DFT results

When trigonal MgLa3Al2(11-20) surface in P-3m1 (film 8.0 angstroms in thickness) is calculated with HSE06, the density of states within about 0.2 eV of the Fermi energy is 0.754 states/eV per atom.

We ran PBEsol on the (10-10) surface of Zr2Ga in P63/mmc (16.7 Å film) and found that its density of states within about 0.2 eV of the Fermi energy is 1.177 states/eV per atom.

We ran PET-OMat-S (machine-learned potential) on orthorhombic SrCoRh4P2 in Immm and found that its isotropic aggregate VS is 2.739 km/s and its Debye characteristic temperature from elastic data is 366.7 K.

We ran r²SCAN on a neutral Vac_{La} center (13-fold site) in orthorhombic La3ZnO in Imma (supercell size: 30 atoms, reference: pure elements) (remark: doubtful: a label or description may not fit the structure that was computed) and found that its E_form is 1.16 eV.

When the (001) surface of RbSrCl3 in Pnma (7.6 Å film) is calculated with HSE06, the ionization potential (IP) is 7.56 eV.

When a neutral Vac_{N} center in rhombohedral Ti2GeN in R-3m (supercell size: 28 atoms, reference: pure elements) is calculated with HSE06 (remark: doubtful: it includes the strain energy of another functional's geometry), the E_form is 4.03 eV.

When orthorhombic Zr3Ti3Ta2N2 in Fmmm is calculated with PBEsol, the isotropic aggregate VS is 3.213 km/s and the Debye characteristic temperature from elastic data is 425.0 K.

We ran r²SCAN on the (10-11) surface of KRuO3 in R-3m (4.5 Å film) and found that its electron work function is 2.90 eV.

When a thin film exposing the (100) face of PdAu4Ag3 (~10 Å thick ({110} of the parent tetragonal lattice)) is calculated with r²SCAN, the density of states within about 0.2 eV of the Fermi energy is 0.248 states/eV per atom.

We ran HSE06 on Na substituting for Ga (site 1 of 3) in Ga7Te10 in R32 (1 in 14) and found that its theoretical largest eigenvalue gap in the neighborhood of the Fermi level is 1.235 eV and its theoretical energy separation between the highest filled and lowest empty states is 1.235 eV.

When the (100) surface of Fr2SnI4 in I4/mmm (9.2 Å film) is calculated with HSE06, the CBM depth below vacuum is 3.22 eV.

When the (100) surface of SrB2C2 in I4/mcm (10.8 Å film) is calculated with r²SCAN, the CBM depth below vacuum is 3.14 eV.

When a Re_{Mo} center (site 2 of 2) in a sheet of Nb2WMo2S10 (1-in-4 replacement) is calculated with PBEsol, the electron work function is 5.87 eV.

When a neutral Vac_{As} center (site 2 of 2) in monoclinic Ca3Sc2HfAs6 in C2/m (supercell size: 36 atoms) is calculated with PBEsol, the density of states within about 0.4 eV of the Fermi energy is 0.302 states/eV per atom.

We ran BLYP on the (100) surface of SrPtAuSn2 in P4/nmm (4.7 Å film) and found that its density of states within about 0.2 eV of the Fermi energy is 0.524 states/eV per atom.

We ran HSE12s on Ba2NiF6 in P-3m1 and found that its highest spin magnetic moment among all atomic sites is 1.819 Bohr magnetons. In experiments on Ba2NiF6 (tetragonal, I4/mmm), the ordered moment is 1.9 μB (for Ni, 4.2 K).